interstitial hydrogen in amorphous gallium tin zinc oxide (Ga:Sn:Zn = 1:2:4) (mean across sites) was studied in DD-PBE0 + transition-state theory with r2SCAN prefactors (remark: a learned potential made the glass; not checked against measurements), where its common logarithm of the jump frequency in s⁻¹ for the lowest-barrier H migration step among metal cations, charge state -1, at 100 °C equals 2.3, its common logarithm of the jump frequency in s⁻¹ for the lowest-barrier H migration step among metal cations, charge state -1, at 250 °C equals 5.5 and its common logarithm of the jump frequency in s⁻¹ for the lowest-barrier H migration step among metal cations, charge state -1, at 400 °C equals 7.3.
Si-H bond oxidation by H2O2 in aqueous solution, SiH(NH2)2-H cluster model of hydrogen-rich nitride or polysilazane (explicit solvation by 3 extra waters, 1 molar etchant, oxidation in more than one elementary step) was studied in ωB97M-V/SMD//B3LYP-D4 (remark: this method missed its lab check), where its Gibbs energy ΔG of the 3-fold H-transfer transition state TS4 referenced to the separate reactants at 25 °C equals 31.5 kJ/mol, its G(INT4, adduct) − G(separated reactants) at 25 °C equals -38.5 kJ/mol and its relative free energy of the product complex (PC) at 25 °C, with the sum of the isolated reactants set to zero equals -470.1 kJ/mol.
Within r2SCAN, the (V_Si + Zr_Si) complex in α-quartz SiO2 (total magnetic moment 1 μB for q = +1 and 0 μB for q = 0) (remark: such energies were too low in their lab check) is found to have a vertical photoluminescence energy for electron capture at charge +1 of 4.58 eV and a vertical optical transition energy for hole ionization at q = +1 of 2.03 eV.
Within r2SCAN on r2SCAN+rVV10 geometries, intact adsorbed H2Se on bare C54-TiSi2(001) (coverage 0.64 per nm²) (remark: the thin slab distorts; the surface is metastable, as it has a lower form; at best metastable, as a reacted form is lower) is found to have a work function (WF) of the surface with the adsorbed species of 3.51 eV.
(111)-oriented polar orthorhombic ZrO2 (space group Pca2_1) between short-circuited (0001)-oriented ruthenium electrodes (6 cation planes thick, hcp Ru strained to fit the film, abrupt single-domain model, polarization counted from cubic fluorite, with 1/2 F added for each outermost cation at its top interface, at the bottom electrode) was studied in r2SCAN+rVV10 (remark: this method missed its lab check; rough, as the potential in the film isn't linear; includes any change in the interface's bonding), where its ferroelectric modulation of the electron barrier height (polarisation away from minus towards the electrode) equals -0.16 eV and its λ_eff of the electrode/film interface equals -0.019 Å.
An O atom (bonded to 3 In and 1 Zn; 3.15 Å from the defect) at an O vacancy holding one H (charge +1; as H on metal; the missing O was bonded to 2 In and 2 Zn; nearest metals Zn at 1.7 Å, Zn at 1.8 Å, In at 2.5 Å, In at 2.7 Å and Zn at 3.6 Å) in amorphous indium gallium zinc oxide with an atomic ratio of In:Ga:Zn = 3:1:1 was studied in r2SCAN (remark: not checked against measurements; a learned potential made the glass; without the cell's charged background, about 0.2 eV higher per unit of positive charge; with the core hole its sign may differ), where its initial-state O 1s core-level shift (CLS) from the mean O binding energy in the defect-free film equals -0.01 eV and its O 1s BE shift (initial state only, same atom, defective minus pristine) equals 0.10 eV.
Within r2SCAN molecular dynamics, the recoil ejection of OH from the surface of hydroxylated monoclinic-HfO2(-111) carrying 2.3 terminal and 2.3 bridging OH/nm² (single trajectory, recoil energy 8.009 eV, whole OH group kicked along the outward surface normal, 2 O–Hf bonds to the surface, group's O atom 1.22 Å below the topmost atom, 1.31 nm² cell, 0 K) is found to have a maximum atomic displacement in the slab as the OH clears the surface of 0.60 Å.
Ru_Si in 4H-SiC in P63mc (4H structure, h site of the Si sublattice, defect charge +1, 1 unpaired e⁻, 1 × 10^20 defects per cm³, scattering by free carriers omitted, mean over directions) was studied in PBEsol (partly with r2SCAN force constants) + T-matrix and Boltzmann transport (remark: the same calculation in r2SCAN missed its lab check on dopants that give free carriers; the defect's scattering is probably a little low; leaves out scattering by the defect's spin or reorientation; rough, as its electronic state depends on the k-points; the force constants are rough; sensitive to a small gap between the defect's levels), where its drop in κ_lat at T = 300 K equals 64 % and its defect contribution to the thermal resistivity at 300 K equals 4.1 m K/kW.
Within r2SCAN, an In atom (bonded to 6 O; to 5 O without the defect; 2.99 Å from the defect) at interstitial H (charge -1; as a hydroxyl; nearest metals Zn at 2.6 Å, Zn at 2.7 Å, In at 3.0 Å, Ga at 3.5 Å and In at 3.8 Å) in a-InGaZnO4 (low density, 4.75 g/cc) (remark: not checked against measurements; a learned potential made the glass; the structure isn't a minimum in HSE06; metals trap two of the electrons, and in HSE06 such forms are almost never as stable as charge +1; includes a lasting rearrangement of the glass; without the cell's charged background, about 0.2 eV higher per unit of positive charge; with the core hole its sign may differ) is found to have an initial-state In 1s core-level shift (CLS) from the mean In binding energy in the defect-free film of 0.08 eV and an In 1s BE shift (initial state only, same atom, defective minus pristine) of 0.04 eV.
An O atom (neighbours In at 2.07 Å (which has 5 O), In at 2.08 Å (5 O), In at 2.17 Å (6 O); 2.62 Å from the defect) at an O vacancy (charge 0; the missing O was bonded to 3 In and 1 Zn; nearest metals In at 2.1 Å, In at 2.1 Å, Zn at 2.6 Å, In at 2.9 Å and Zn at 3.7 Å) in amorphous indium gallium zinc oxide with an atomic ratio of In:Ga:Zn = 10:1:1 was studied in HSE06 ΔSCF on r2SCAN geometries (remark: not checked against measurements; a learned potential made the glass), where its core-electron binding energy shift ΔCEBE of O 1s from the O mean in the defect-free film equals -0.11 eV.
Within r2SCAN, In2O3 in Ia-3 (cubic bixbyite under relaxed (011)[1-11] shear) is found to have a separation of the indium–oxygen neighbours most extended by the load when sheared to 0% strain of 2.228 Å, a separation of the indium–oxygen neighbours most extended by the load when sheared to 1.4% strain of 2.237 Å, a separation of the indium–oxygen neighbours most extended by the load when sheared to 3.5% strain of 2.252 Å, a separation of the indium–oxygen neighbours most extended by the load when sheared to 7% strain of 2.281 Å, a separation of the indium–oxygen neighbours most extended by the load when sheared to 10.5% strain of 2.316 Å and a separation of the indium–oxygen neighbours most extended by the load when sheared to 14% strain of 2.363 Å.
Within TASK on r2SCAN geometries, heavily tellurium-doped AlP (F-43m, 1.5×10²¹ dopant atoms/cm³ on 6.25% of the phosphorus sites) (periodic neutral impurities, r2SCAN lattice of the undoped host, spin-orbit coupling neglected) (remark: not checked against measurements) is found to have an electron Fermi energy (EF − Ec) with the donors replaced by host atoms and their electrons compensated by jellium of 0.567 eV.
Y solute atom at the Σ9 (221) symmetric tilt grain boundary about the [1-10] axis in body-centred cubic Mo (Γ = 1/0.89 atoms/nm²) was studied in r2SCAN (remark: this method missed its lab check), where its E_seg,min (from a bulk Mo substitutional site, negative if bound) equals -2.62 eV.
Sb_Zn in zinc blende ZnTe (total magnetic moment 0 μB for q = +1 and 1 μB for q = 0) was studied in HISS + one-dimensional multiphonon theory with HSE06 coupling (remark: one vibration describes it poorly; from an extrapolated curve; such values missed their lab check badly, and real capture can be far faster), where its direct MPE electron capture cross section at 300 K (initial charge +1) equals 6.1e-14 cm².
Hf on Al's site next to Zr on Al's site in wurtzite AlN in P63mc (charge +1, spin 1/2, about C1 symmetry) was studied in DD-PBE0 on HSE06 geometries, where its total spin-up minus spin-down population of the Al atoms equals 0.14 electrons, its total spin-up minus spin-down population of the Hf atoms equals 0.26 electrons, its total spin-up minus spin-down population of the N atoms equals 0.29 electrons and its total spin-up minus spin-down population of the Zr atoms equals 0.32 electrons.
SiBr2N(CH3)2* dissociation into N(CH3)2* + SiBr2* on the silicon-terminated (210) surface of HfSi (b < c < a setting) was studied in optB88-vdW//rev-vdW-DF2 (remark: not checked against measurements; a bond is so stretched that an adsorbate may be little more than its pieces), where its reaction energy E_rxn, non-interacting separate adsorbates equals -0.08 eV.